CoNiAl₂ (space group P4/mmm), -3.6% biaxial strain in the (110) plane
functional: GGA-PBEsol
density of electronic states g(E) within roughly 0.2 eV on either side of the Fermi level: 0.498 states/eV per atom
avg. Fermi velocity v_F: 4.666 10⁵ m/s
largest atomic spin magnetic moment: 0.000 Bohr magnetons
total energy per atom referenced to zero strain: 9.232 meV atom⁻¹
average in-plane stress (σ_xx + σ_yy)/2 (tensile > 0): -3.648 GPa

TaNb₃C₂N₂ (space group Pmm2), +1.5% biaxial strain in the (001) plane
functional: r²SCAN
density of electronic states g(E) within roughly 0.2 eV on either side of the Fermi level: 0.544 states/eV per atom
total energy per atom referenced to zero strain: 10.80 meV atom⁻¹
average in-plane stress (σ_xx + σ_yy)/2 (tensile > 0): 10.20 GPa

Fe₂RuNi (space group R3̄m), on the lattice of Fe2CoNi
functional: vdW-DF-cx
density of electronic states g(E) within roughly 0.2 eV on either side of the Fermi level: 1.381 states/eV per atom
avg. Fermi velocity v_F: 2.881 10⁵ m/s
spin polarisation in the vicinity of the Fermi level: 4.50 %
largest atomic spin magnetic moment: 1.500 Bohr magnetons

FeB-type TiSi (space group Pnma), at 2 GPa
functional: GGA-PBE
density of electronic states g(E) within roughly 0.2 eV on either side of the Fermi level: 0.307 states/eV per atom

ZrNb₂N₃ (space group P3̄m1)
functional: WC
density of electronic states g(E) within roughly 0.2 eV on either side of the Fermi level: 0.440 states/eV per atom

RuNiAl2 (space group P4/mmm), -1.5% uniaxial strain along [100], other dimensions held
functional: WC
density of electronic states g(E) within roughly 0.2 eV on either side of the Fermi level: 0.356 states/eV per atom
avg. Fermi velocity v_F: 5.276 10⁵ m/s
total energy per atom referenced to zero strain: 2.693 meV atom⁻¹
uniaxial stress (+ tensile, − compressive): -4.795 GPa

VSSe (space group P6̄m2)
functional: LDA
density of electronic states g(E) within roughly 0.2 eV on either side of the Fermi level: 0.786 states/eV per atom
spin polarisation in the vicinity of the Fermi level: -15.00 %
largest atomic spin magnetic moment: 0.613 Bohr magnetons

InSbAlAs₃ (space group Imm2)
functional: GGA-PBE
density of electronic states g(E) within roughly 0.2 eV on either side of the Fermi level: 0.285 states/eV per atom

delafossite PdCoO₂, at 3 GPa
functional: optB88-vdW
density of electronic states g(E) within roughly 0.2 eV on either side of the Fermi level: 0.180 states/eV per atom
avg. Fermi velocity v_F: 4.732 10⁵ m/s

CaAuGe (space group P6̄2m)
functional: r²SCAN
remark: doubtful
density of electronic states g(E) within roughly 0.2 eV on either side of the Fermi level: 0.452 states/eV per atom

Mo₂CSi (space group R3̄m)
functional: GGA-PBEsol
density of electronic states g(E) within roughly 0.2 eV on either side of the Fermi level: 0.758 states/eV per atom
avg. Fermi velocity v_F: 4.017 10⁵ m/s

fcc Ti
functional: LDA
density of electronic states g(E) within roughly 0.2 eV on either side of the Fermi level: 1.764 states/eV per atom
avg. Fermi velocity v_F: 3.390 10⁵ m/s

alpha-Ce₃Al
functional: r²SCAN
density of electronic states g(E) within roughly 0.2 eV on either side of the Fermi level: 2.057 states/eV per atom
spin polarisation in the vicinity of the Fermi level: 43.13 %
largest atomic spin magnetic moment: 0.772 Bohr magnetons

Ni₃In₂Sb₂ (space group Cm), +3% biaxial strain in the (010) plane, other dimensions held
functional: GGA-PBE
density of electronic states g(E) within roughly 0.2 eV on either side of the Fermi level: 0.488 states/eV per atom
total energy per atom referenced to zero strain: 19.52 meV atom⁻¹
average in-plane stress (σ_xx + σ_yy)/2 (tensile > 0): 5.152 GPa

AlB2-type ScB₂
functional: LDA
density of electronic states g(E) within roughly 0.2 eV on either side of the Fermi level: 0.304 states/eV per atom
avg. Fermi velocity v_F: 6.067 10⁵ m/s

HfNiGe₂Si₂ (space group F222), on the lattice of TiNiGe2Si2
functional: PW91
density of electronic states g(E) within roughly 0.2 eV on either side of the Fermi level: 0.532 states/eV per atom

B2 TiRu (space group Pm3̄m), -0.8% biaxial strain in the (001) plane
functional: GGA-PBEsol
density of electronic states g(E) within roughly 0.2 eV on either side of the Fermi level: 0.256 states/eV per atom
avg. Fermi velocity v_F: 7.133 10⁵ m/s

Hg₂STe (space group R3̄m), on the lattice of Pb2STe
functional: GGA-PBE
density of electronic states g(E) within roughly 0.2 eV on either side of the Fermi level: 0.687 states/eV per atom
avg. Fermi velocity v_F: 4.292 10⁵ m/s

ZrWC₂ (space group P6̄m2), -1.2% biaxial strain in the (0001) plane
functional: LDA
density of electronic states g(E) within roughly 0.2 eV on either side of the Fermi level: 0.634 states/eV per atom
avg. Fermi velocity v_F: 3.222 10⁵ m/s

W₇Mo (space group C2/m), +0.8% uniaxial strain along [010]
functional: GGA-PBE
density of electronic states g(E) within roughly 0.2 eV on either side of the Fermi level: 0.481 states/eV per atom
total energy per atom referenced to zero strain: 1.091 meV atom⁻¹
uniaxial stress (+ tensile, − compressive): 2.821 GPa

potarite (PdHg) (space group P4/mmm), +4.5% biaxial strain in the (001) plane, other dimensions held
functional: GGA-PBE
density of electronic states g(E) within roughly 0.2 eV on either side of the Fermi level: 0.383 states/eV per atom
avg. Fermi velocity v_F: 7.426 10⁵ m/s
total energy per atom referenced to zero strain: 47.11 meV atom⁻¹
average in-plane stress (σ_xx + σ_yy)/2 (tensile > 0): 8.127 GPa

Ga₂NP (space group R3m), on the lattice of Al2NP
functional: optB88-vdW
density of electronic states g(E) within roughly 0.2 eV on either side of the Fermi level: 0.074 states/eV per atom

hexagonal HfRuP
functional: r²SCAN
density of electronic states g(E) within roughly 0.2 eV on either side of the Fermi level: 0.563 states/eV per atom

InBNSb (space group P3m1)
functional: LDA (VWN)
density of electronic states g(E) within roughly 0.2 eV on either side of the Fermi level: 0.135 states/eV per atom

VN (space group Fm3̄m)
functional: GGA-PBEsol
density of electronic states g(E) within roughly 0.2 eV on either side of the Fermi level: 0.820 states/eV per atom
avg. Fermi velocity v_F: 4.521 10⁵ m/s

WReS₆ (space group P4/m)
functional: GGA-PBE
density of electronic states g(E) within roughly 0.2 eV on either side of the Fermi level: 0.357 states/eV per atom

Bi₂S₃ (space group R3̄m)
functional: GGA-PBEsol
density of electronic states g(E) within roughly 0.2 eV on either side of the Fermi level: 0.275 states/eV per atom

K₂MoCl₆ (space group Fm3̄m)
functional: SCAN
density of electronic states g(E) within roughly 0.2 eV on either side of the Fermi level: 0.549 states/eV per atom
spin polarisation in the vicinity of the Fermi level: 100 %
largest atomic spin magnetic moment: 1.787 Bohr magnetons

Sr₂Ga₃Al₅ (space group P2), at 1 GPa
functional: GGA-PBEsol
density of electronic states g(E) within roughly 0.2 eV on either side of the Fermi level: 0.235 states/eV per atom

InGaSb₂ (space group C222)
functional: r²SCAN
density of electronic states g(E) within roughly 0.2 eV on either side of the Fermi level: 0.366 states/eV per atom
avg. Fermi velocity v_F: 11.17 10⁵ m/s

MnCoNi2 (space group Pmmm)
functional: r²SCAN
density of electronic states g(E) within roughly 0.2 eV on either side of the Fermi level: 0.537 states/eV per atom
avg. Fermi velocity v_F: 4.217 10⁵ m/s
spin polarisation in the vicinity of the Fermi level: -44.56 %
largest atomic spin magnetic moment: 3.619 Bohr magnetons

TiMoN2 (space group P-6m2), at 9 GPa
functional: GGA-PBE
density of electronic states g(E) within roughly 0.2 eV on either side of the Fermi level: 0.343 states/eV per atom
avg. Fermi velocity v_F: 2.083 10⁵ m/s